Computed values

At the DFT-r2SCAN level, a Cd-for-Cu substitution in triclinic Rb2CuTaSe4 (space group P-1) (substitution level 1/4) shows a substitution energy of 1.26 eV. According to PET-OMAD-S (machine-learned potential), an In-for-Ti substitution in monoclinic ZrTiSeTe3 (space group Pm) (substitution level 1/4) (remark: doubtful: it includes the strain energy of another functional's geometry) has a substitution energy of 2.24 eV. According to r2SCAN+rVV10, Ir substituting for Co in CoPO4 (space group Pnma) (1 in 8) (remark: not the ground state) has a substitution energy of 1.60 eV. According to PET-OMat-S (machine-learned potential), a Si-for-As substitution (5-fold site) in orthorhombic La2Pd4As3Te (space group C222) (substitution level 1/9) has a substitution energy of -0.06 eV. According to vdW-DF-cx, a Co-for-Ni substitution (next to 2 In, 6 Ni and 3 Sb) in hexagonal Ni6In2SnSb (space group P-6m2) (substitution level 1/24) (remark: doubtful: it includes the strain energy of another functional's geometry) has a substitution energy of 0.32 eV. At the DFT-HSE06 level, a Sc-for-Nb substitution in cubic Li3NbO4 (space group I-43m) (substitution level 1/4) shows a substitution energy of 4.44 eV. At the DFT-r2SCAN level, an Au-for-Al substitution in 3C-AlN (substitution level 1/16) shows a substitution energy of 8.32 eV. At the DFT-HSE06 level, a Cd-for-Mg substitution in trigonal MgYZn (space group P31m) (substitution level 1/9) (remark: doubtful: it includes the strain energy of another functional's geometry) shows a substitution energy of -0.34 eV. At the rVV10 level, I substituting for Se (site 4 of 7) in Ta2Mo2SSe7 (space group Pm) (1 in 14) shows a substitution energy of -0.08 eV. According to DFT-PBEsol, In substituting for Au in Sr3Au2 (space group R-3) (1 in 12) has a substitution energy of 0.98 eV. According to DFT-PBEsol, a Si-for-Ga substitution in hexagonal Au9Ga2Bi (space group P6/mmm) (substitution level 1/6) has a substitution energy of 0.51 eV. At the DFT-HSE06 level, an Ag-for-Pt substitution in hexagonal PtAu3 (space group P-6m2) (substitution level 1/9) (remark: doubtful) shows a substitution energy of 0.10 eV. At the PET-MAD-S 1.6 (machine-learned potential) level, a Pb-for-Ge substitution in hexagonal LaRh6Ge3As (space group P-6m2) (substitution level 1/9) shows a substitution energy of 1.76 eV. At the DFT-PBEsol level, a Hf-for-Sc substitution (8-fold site) in rhombohedral Sc4PtZn2Ga (space group R-3m) (substitution level 1/16) shows a substitution energy of 0.50 eV. At the PET-OMat-S (machine-learned potential) level, Si substituting for P in Al7PAs6 (space group Cm) (1 in 5) shows a substitution energy of 1.95 eV. At the MACE-MPA-0 (machine-learned potential) level, a Cu-for-Ru substitution in rhombohedral TiTa3RuCo7 (space group R3m) (substitution level 1/4) shows a substitution energy of 0.50 eV. At the N12 level, a S-for-Sb substitution in trigonal In2Al2As3Sb (space group P3m1) (substitution level 1/4) shows a substitution energy of -0.28 eV. At the PET-OMat-S (machine-learned potential) level, a C-for-Zn substitution in ZnTe (substitution level 1/16) shows a substitution energy of 5.28 eV. At the r2SCAN+rVV10+SOC level, a Zn-for-Al substitution (next to 6 Al and 8 Ru) in orthorhombic Ru3CuAl4 (space group Pmmm) (substitution level 1/16) (remark: doubtful: it includes the strain energy of another functional's geometry) shows a substitution energy of 1.69 eV. At the DFT-r2SCAN level, B substituting for S in Zr2PdS4 (space group I41/amd) (1 in 16) shows a substitution energy of 4.59 eV. According to SevenNet-0 (machine-learned potential), an Y-for-Ti substitution in α-TiAu (substitution level 1/16) has a substitution energy of 0.22 eV. According to DFT-PBEsol, a P-for-C substitution (site 5 of 6) in trigonal Cr3Ta2NbC6 (space group P3m1) (substitution level 1/24) has a substitution energy of 0.13 eV. At the DFT-PBEsol level, Ni substituting for Cu in Y2Rh3Cu (space group R-3m) (1 in 4) shows a substitution energy of -0.28 eV. According to DFT-PBEsol, an Ir-for-Co substitution in CsCl-type CoFe (substitution level 1/16) has a substitution energy of 0.34 eV. At the rev-vdW-DF2 level, a Ge-for-Mg substitution in zinc-blende MgSe (space group F-43m) (substitution level 1/27) (remark: doubtful: it includes the strain energy of another functional's geometry) shows a substitution energy of 2.82 eV. At the DFT-PBEsol level, Ti substituting for Eu in EuNbO4 (space group C2/c) (1 in 4) shows a substitution energy of 0.30 eV. According to DFT-HSE06, Pt substituting for Sn in Cu2HgSnS4 (space group I-42m) (1 in 5) (remark: doubtful: it includes the strain energy of another functional's geometry) has a substitution energy of 2.31 eV. According to r2SCAN+rVV10, a Mo-for-Ti substitution (next to 6 Al and 6 Ti) in orthorhombic TiAl (space group Pmma) (substitution level 1/16) has a substitution energy of 0.06 eV. At the vdW-DF3-opt2 level, a P-for-Se substitution (site 3 of 5) in trigonal TiSn4S5Se5 (space group P3m1) (substitution level 1/15) (remark: doubtful: it includes the strain energy of another functional's geometry) shows a substitution energy of 1.64 eV. At the vdW-DF2 level, Ni substituting for Ru in Ru2CoAl3 (space group P-3m1) (1 in 12) (remark: doubtful: it includes the strain energy of another functional's geometry) shows a substitution energy of -0.27 eV. At the DFT-HSE06 level, a P-for-Se substitution (next to 1 Ge, 3 Li and 2 Zr) in monoclinic Li2GeZrSe4 (space group P2/m) (substitution level 1/16) (remark: doubtful: it includes the strain energy of another functional's geometry) shows a substitution energy of 1.58 eV. At the SevenNet-l3i5 (machine-learned potential) level, an Ir-for-Co substitution (4-fold site) in hexagonal Hf2Co12Si7 (space group P-6) (substitution level 1/24) shows a substitution energy of -0.14 eV.